First-principles data

SOGGA run on hexagonal Pt₂NiCo [P6̄m2], cell parameters taken from CoNiCu₂ finished: density of states within about 0.2 eV of the Fermi level = 1.036 states/eV per atom, spin polarisation near the Fermi level = -59.12 %, largest spin moment on one atom = 1.695 μB
PBEsol+DMFT run on monoclinic RhMnO₄ [P2₁] finished: largest lasting moment of a d shell in the paramagnet = 2.987 μB, largest instantaneous moment of a d shell = 3.195 μB
rVV10 run on C4H6Cl10Si4 [P-1], at 2 GPa finished: calculated smallest direct gap = 4.989 eV
rVV10 run on triclinic C₁₄H₆Br₂O₂ [P1̄], under 4 GPa finished: calculated band gap = 0.99 eV
HSE06+D3 run on C2H4N2Se2 [P21/c] finished: density = 2.557 g/cm³, mean distance to the nearest neighbour = 1.205 Å, lattice constant a = 4.169 Å, lattice constant b = 8.344 Å, lattice constant c = 8.382 Å, β of the conventional cell = 107.6 °
r2SCAN run on rhombohedral Ga₃InN₄ [R3m], +3% shear deformation between [0001] and [11̄00] finished: electron effective mass = 0.12 m_e
r2SCAN run on cubic TlBiF₆ [Fm3̄m], +1.2% [001] uniaxial strain finished: electron effective mass = 0.43 m_e
PBEsol run on orthorhombic Ga₂Al₂Co₂Mn [Fmm2] finished: density of states within about 0.4 eV of the Fermi level = 0.643 states/eV per atom, spin polarisation near the Fermi level = -27.41 %, largest spin moment on one atom = 1.716 μB, energy relative to the P4mm order = -2.320 meV/atom